Simulation summary

- La3Mg7Cu4 (space group C2/m): r²SCAN colour CIELAB (L*) 85, colour CIELAB (a*) -2, colour CIELAB (b*) 6, colour CIELAB (C*) 7
- CsCl-type YbAg: r²SCAN colour CIELAB (L*) 79, colour CIELAB (a*) -5, colour CIELAB (b*) -2, colour CIELAB (C*) 6
- Cu3SbSe4 (space group I-42m): r²SCAN colour CIELAB (L*) 62, colour CIELAB (a*) 1, colour CIELAB (b*) -4, colour CIELAB (C*) 4
- SnMo6Se8 Chevrel phase: r²SCAN colour CIELAB (L*) 70, colour CIELAB (a*) 2, colour CIELAB (b*) -3, colour CIELAB (C*) 3
- SrRhBN (space group P4/nmm): r²SCAN colour CIELAB (L*) 73, colour CIELAB (a*) -1, colour CIELAB (b*) 4, colour CIELAB (C*) 4
- Sr2In3Ge (space group Cm): r²SCAN colour CIELAB (L*) 81, colour CIELAB (a*) -3, colour CIELAB (b*) 0.00, colour CIELAB (C*) 3
- ZrMo2 Laves phase: r²SCAN colour CIELAB (L*) 84, colour CIELAB (a*) -1, colour CIELAB (b*) 1, colour CIELAB (C*) 1
- SrMgPd2Ga4 (space group R-3m): r²SCAN colour CIELAB (L*) 75, colour CIELAB (a*) 5, colour CIELAB (b*) 9, colour CIELAB (C*) 10
- Ru2GeSi (space group P4/mmm): r²SCAN colour CIELAB (L*) 71, colour CIELAB (a*) 2, colour CIELAB (b*) -6, colour CIELAB (C*) 7
- Sc3Co2Ge7 (space group Cmmm): r²SCAN colour CIELAB (L*) 80, colour CIELAB (a*) 1, colour CIELAB (b*) 1, colour CIELAB (C*) 1
- Sr3Ni6Sb4As2 (space group Immm): r²SCAN colour CIELAB (L*) 74, colour CIELAB (a*) 4, colour CIELAB (b*) 16, colour CIELAB (C*) 17
- Sc3PtIn3Sn2 (space group P-62m): r²SCAN colour CIELAB (L*) 75, colour CIELAB (a*) 4, colour CIELAB (b*) -6, colour CIELAB (C*) 7
- Ca3PdAg8 (space group R3m): r²SCAN colour CIELAB (L*) 86, colour CIELAB (a*) 1, colour CIELAB (b*) 6, colour CIELAB (C*) 6
- Ca6MgZn (space group I4/mmm): r²SCAN colour CIELAB (L*) 84, colour CIELAB (a*) 2, colour CIELAB (b*) 13, colour CIELAB (C*) 13
- Ti2Ru (space group I4/mmm): r²SCAN colour CIELAB (L*) 81, colour CIELAB (a*) 1, colour CIELAB (b*) -1, colour CIELAB (C*) 1
- BaAuSi (space group P213): r²SCAN colour CIELAB (L*) 71, colour CIELAB (a*) 2, colour CIELAB (b*) 0.00, colour CIELAB (C*) 2
- La2SbP (space group R-3m): r2SCAN+rVV10 colour CIELAB (L*) 63, colour CIELAB (a*) 1, colour CIELAB (b*) -7, colour CIELAB (C*) 7
- W2RuIr5 (space group Amm2): r²SCAN colour CIELAB (L*) 81, colour CIELAB (a*) -1, colour CIELAB (b*) -2, colour CIELAB (C*) 2
- HfRhAl5 (space group P4/mmm): r²SCAN colour CIELAB (L*) 77, colour CIELAB (a*) 0.00, colour CIELAB (b*) 3, colour CIELAB (C*) 3
- Y3MgZn8 (space group R3m): r²SCAN colour CIELAB (L*) 86, colour CIELAB (a*) 0.00, colour CIELAB (b*) 6, colour CIELAB (C*) 6
- TaW (space group P21/m): r²SCAN colour CIELAB (L*) 79, colour CIELAB (a*) 1, colour CIELAB (b*) 3, colour CIELAB (C*) 3
- Ti2Ru5B4 (space group Pbam): r²SCAN colour CIELAB (L*) 77, colour CIELAB (a*) 0.00, colour CIELAB (b*) -2, colour CIELAB (C*) 2
- Mn5Rh (space group Cmmm): r²SCAN colour CIELAB (L*) 79, colour CIELAB (a*) 0.00, colour CIELAB (b*) 1, colour CIELAB (C*) 1
- Ti2Rh3Pt3 (space group Pmmm): r²SCAN colour CIELAB (L*) 84, colour CIELAB (a*) 3, colour CIELAB (b*) -5, colour CIELAB (C*) 6